crystal  system  functional  remark  result
elementary step CH2C(CH)CH2* + * → CH2C(C)CH2* + H* on Ru(0001)  -  rev-vdW-DF2  not checked against measurements  reaction energy (each species adsorbed separately) -0.33 eV
transformation of surface-bound MoO(NH)Cl4 into surface-bound MoO(HCl)NCl3 on the Mo/N-terminated (001) facet of β-phase Mo2N  -  optB88-vdW//rev-vdW-DF2  this method puts whole depositions too far uphill  reaction energy (each species adsorbed separately) 0.28 eV
otherwise clean Si(001)-2×1, calculated in a cell of four dimers  reaction Cl* + H* → HCl(g) (recombinative desorption) at the two atoms of one dimer (Si-Cl and Si-H), 1.18 nm² cell  HSE06-D3(BJ)//r2SCAN+rVV10  not checked against measurements  reaction energy (to the separated products) 2.85 eV
PO_ads → O_ads + P_ads on CoSi2(111), Si-terminated  -  rev-vdW-DF2  not checked against measurements  reaction energy (each species adsorbed separately) 0.48 eV